compound	symmetry	functional	result
tetragonal Ca₂Cu₄AgGa₃	P4̄m2, tetragonal	r2SCAN meta-GGA	reflectivity (450 nm) 63 %; reflectivity (550 nm) 72 %; reflectivity (633 nm) 78 %; reflectivity (650 nm) 79 %
Na2GaAs2	C2/m	r2SCAN meta-GGA	worst-axis ρ0λ 444 ×10⁻¹⁶ Ω m²